## RbPH2Cl8 in P-1, #2
DFT-HSE06 results
theoretical direct gap E_g^dir: 3.47 eV
theoretical band gap with SOC: 3.35 eV

## LiVF6 in C2/m
DFT-r2SCAN results
density: 2.82 g/cc

## Mg3Rh2AuIn3 in P-62m, #189
DFT-r2SCAN results
In 5p electron count per atom (filled states): 2.6
DOS-weighted average of E − E_F over occupied In 5p states: -3.21 eV

## Ba6AgAu2N in R3, #146
DFT-r2SCAN results
density of states at the Fermi level: 0.73 per eV per atom

## Y2RhIr in Fm-3m, #225
DFT-r2SCAN results
heat of formation: -0.9 eV per atom

## NaMg2V3O10 in P-1, #2
DFT-r2SCAN results
ratio of bulk modulus to shear modulus: 2.01
speed of longitudinal sound waves: 6.38 km s⁻¹
shear-wave speed c_s: 3.49 km s⁻¹
average acoustic velocity: 3.89 km s⁻¹
θ_D: 499 K
minimum lattice thermal conductivity: 1.4 W/m-K

## MgCu8In3 in P3m1
DFT-r2SCAN results
remark: metallic, and in good metals electrons carry most of the heat
ratio of bulk modulus to shear modulus: 2.52
speed of longitudinal sound waves: 4.59 km s⁻¹
shear-wave speed c_s: 2.34 km s⁻¹
average acoustic velocity: 2.62 km s⁻¹
θ_D: 321 K
minimum lattice thermal conductivity: 0.87 W/m-K

## MgZr5Ru4 in P4/mmm, #123
DFT-r2SCAN results
electron count per formula unit in the interstitial region: 0.82